DFT results

We ran PBEsol on Au at the coincidence interface of Ru(0001) with O-terminated α-quartz SiO2(0001) (one solute atom per 0.82 nm², matched at 13:4 surface cells, rotated by 13.9°, SiO2 strained by -0.9% and -0.9%) (remark: not checked against measurements; an idealized interface, with no sites tried inside the SiO2) and found that its solute binding energy at the most stable site relative to a substitutional site in bulk Ru, negative if bound is -1.05 eV.
We ran r2SCAN on tin at the (11-24)[1-100] symmetric tilt grain boundary in hcp ruthenium (solute on the Ru site 1.2 Å away from the interface plane, boundary area of 0.65 nm² per solute atom) (remark: this method missed its lab check) and found that its solute segregation energy, referenced to a substitutional site in bulk Ru (negative values favour segregation) is -0.57 eV.
We ran r²SCAN+rVV10 on Ti at the coincidence interface of Ru(0001) with two sheets of graphene (one solute in every 0.82 nm², 13:16 surface cells coincident, 13.9° twist, graphene lattice strained by -1% and -1%) (remark: not checked against measurements; an idealized interface, with no sites tried inside the graphene) and found that its solute binding energy at the most stable site relative to a substitutional site in bulk Ru, negative if bound is -0.96 eV.
When Ti at the coincidence-site interface formed by Ru(0001) and WC-structure TaN(0001) with N termination (on the most strongly compressed Ru site, 1.01 nm²/solute, 16:13 matched surface cells, rotated 13.9°, TaN strained by 2.2%/2.2%) is calculated with r2SCAN (remark: not checked against measurements; an idealized interface, with no sites tried inside the TaN), the solute segregation energy, referenced to a substitutional site in bulk Ru (negative values favour segregation) is -1.78 eV.
When Fe at the Ru(0001)/β-Si3N4(0001) coincidence interface (on the most strongly compressed Ru site, 1.58 nm²/solute, 25:3 matched surface cells, rotated 30°, Si3N4 strained by 2.6%/2.6%) is calculated with r2SCAN (remark: not checked against measurements; an idealized interface, with no sites tried inside the Si3N4), the solute segregation energy, referenced to a substitutional site in bulk Ru (negative values favour segregation) is -0.41 eV.
When In at the Ru/TiN coincidence phase boundary, (0001) plane of Ru against the Ti-terminated (111) plane of TiN (Γ = 1/1.01 atoms/nm², 16:13 interface supercell, twisted by 13.9°, TiN lattice strained 0.3% and 0.3%) is calculated with PBEsol (remark: not checked against measurements; an idealized interface, with no sites tried inside the TiN), the solute binding energy at the most stable site relative to a substitutional site in bulk Ru, negative if bound is -0.84 eV.
We ran r2SCAN on interfacial Mn at coincident Ru(0001)/w-AlN(000-1) (N-terminated) (most open Ru site, solute density 1/0.76 nm⁻², coincidence cell 4:3, twist 30°, ε(AlN) = 0.5%, 0.5%) (remark: not checked against measurements; an idealized interface, with no sites tried inside the AlN) and found that its solute segregation energy, referenced to a substitutional site in bulk Ru (negative values favour segregation) is -0.75 eV.
When Ag at the Ru(0001)/Ti(0001) coincidence interface (interfacial solute density of one atom per 1.01 nm², 16:13 surface cells in coincidence at 13.9°, titanium layer strained by 2.2% and 2.2%) is calculated with r2SCAN (remark: not checked against measurements; an idealized interface, with no sites tried inside the Ti; a lower structure may exist), the solute binding energy at the most stable site relative to a substitutional site in bulk Ru, negative if bound is -0.78 eV.
We ran r2SCAN on the Ru(0001)/bcc Ta(110) CSL heterointerface containing Cl (most open Ru site substituted, 1 solute/0.76 nm², supercell of 6:5 surface cells, relative rotation 19.5°, strain in Ta 0.2% and -1.8%) (remark: not checked against measurements; an idealized interface, with no sites tried inside the Ta) and found that its solute segregation energy, referenced to a substitutional site in bulk Ru (negative values favour segregation) is -1.58 eV.